Calculated properties

Within scalar-relativistic LDA, a free pair of neutral technetium and iridium atoms (vs. Ecm, classical scattering on the repulsive part of V(r), lowest state found) (remark: not checked against measurements) is found to have an elastic momentum-transfer cross section Qm at 100 eV of 4.75 Å², an elastic momentum-transfer cross section Qm at 300 eV of 3.28 Å², an elastic momentum-transfer cross section Qm at 1000 eV of 1.98 Å² and an elastic momentum-transfer cross section Qm at 3000 eV of 1.12 Å².